Computed values

When the (110) zincblende CdS surface [F$\bar{4}$3m, No. 216] (film thickness 6.2 Å) is calculated with DFT-PBEsol, the surface formation energy is 0.46 J/m2.

We ran WC on the (110) surface of L10 NiPt [P4/mmm] (3.8 Å film) (remark: doubtful: it includes the strain energy of another functional's geometry) and found that its surface formation energy is 2.59 J/m2.

We ran DFT-PBE on the (001) rutile VO$_2$ surface [P4$_2$/mnm, No. 136] (film thickness 4.3 Å) and found that its surface formation energy is 1.41 J/m2.

When the (11$\bar{2}$0) HgZn$_2$Te$_3$ surface [P3m1, No. 156] (film thickness 4.4 Å) is calculated with DFT-PBEsol, the surface formation energy is 0.21 J/m2.

When the (001) alpha-SrSi$_2$ surface (film thickness 6.6 Å) is calculated with DFT (r2SCAN), the surface formation energy is 0.92 J/m2.

When the (001) surface of monoclinic ZrO2 [P21/c] (5.3 Å film) is calculated with PET-OMAD-S (machine-learned potential) (remark: doubtful: the cells may differ in a second way, such as a distortion that only some of them made, so their differences needn't come from the stated change), the surface formation energy is 1.31 J/m2. When ZrO2 (monoclinic, P21/c) is measured, the mean surface energy is 1.9 J/m² (surface enthalpy, derived from calorimetric data).

When the (110) InP surface (film thickness 16.9 Å) is calculated with DFT-PBE, the surface formation energy is 0.59 J/m2. In experiments on it, the surface energy is 0.86 J/m² ((110) face, fracture surface energy).

When the (010) monoclinic TcO$_2$ surface (film thickness 7.1 Å) is calculated with revPBE, the surface formation energy is 1.35 J/m2.

When the (0001) dhcp Co surface [P6$_3$/mmc, No. 194] (film thickness 9.9 Å) is calculated with MEAM (force field), the surface formation energy is 2.10 J/m2. Experimentally, Co (Fm-3m) has a mean surface energy of 2.282 J/m² (high temperature, near melting point).

We ran PET-OMat-S (machine-learned potential) on the (11-20) surface of TiNiSi4 [R-3m] (5.5 Å film) and found that its surface formation energy is 1.44 J/m2.

We ran PBE+rVV10L on the (110) surface of Li2AuGa [F-43m] (10.9 Å film) (remark: doubtful: it includes the strain energy of another functional's geometry) and found that its surface formation energy is 1.00 J/m2.

We ran DFT-PBE on the (11$\bar{2}$0) Nb$_2$CN surface [P3m1, No. 156] (film thickness 8.1 Å) (remark: doubtful: it includes the strain energy of another functional's geometry) and found that its surface formation energy is 1.45 J/m2.

We ran DFT-PBEsol on the (11$\bar{2}$0) BeMgO$_2$ surface [P3m1, No. 156] (film thickness 6.1 Å) (remark: doubtful: it includes the strain energy of another functional's geometry) and found that its surface formation energy is 1.23 J/m2.

When the (11-20) surface of WC-type NbN [P-6m2] (14.8 Å film) is calculated with DFT (LDA) (remark: doubtful: it includes the strain energy of another functional's geometry), the surface formation energy is 3.48 J/m2.

We ran PET-OMAD-S (machine-learned potential) on the (100) tetragonal SnP surface (film thickness 9.7 Å) and found that its surface formation energy is 0.73 J/m2.

When the (11$\bar{2}$0) MoRu surface [P$\bar{6}$m2, No. 187] (film thickness 6.9 Å) is calculated with PET-OMat-S (machine-learned potential), the surface formation energy is 2.58 J/m2.

We ran DFT-PBEsol on the (010) TiNbSi$_4$ surface [Amm2, No. 38] (film thickness 5.3 Å) and found that its surface formation energy is 2.20 J/m2.

When the (110) surface of chalcopyrite InGaP2 [I-42d] (8.0 Å film) is calculated with DFT-PBE (remark: doubtful: it includes the strain energy of another functional's geometry), the surface formation energy is 0.64 J/m2.

When the (001) CoNiB$_2$ surface [P2$_1$/m, No. 11] (film thickness 5.3 Å) is calculated with SevenNet-l3i5 (machine-learned potential), the surface formation energy is 2.09 J/m2.

When the (11$\bar{2}$0) Y$_2$ClF surface [R3m, No. 160] (film thickness 7.4 Å) is calculated with PET-MAD-S 1.6 (machine-learned potential), the surface formation energy is 0.73 J/m2.

When the (010) Si$_2$GeN$_4$ surface [P2$_1$/m, No. 11] (film thickness 5.9 Å) is calculated with DFT (LDA), the surface formation energy is 2.76 J/m2.

When the (001) beta-tin Si surface [I4$_1$/amd, No. 141] (film thickness 6.6 Å) is calculated with SCC-DFTB (tight binding), the surface formation energy is 0.91 J/m2. Experimentally, Si (Fd-3m) has a surface energy of 1.23 J/m² ({111} implied).

When the (100) MnP-type PdSi surface (film thickness 16.6 Å) is calculated with DFT-PBE (remark: doubtful: it includes the strain energy of another functional's geometry), the surface formation energy is 1.50 J/m2.

We ran EAM (force field) on the (010) PtPdCu$_2$ surface [C2/m, No. 12] (film thickness 5.5 Å) and found that its surface formation energy is 2.17 J/m2.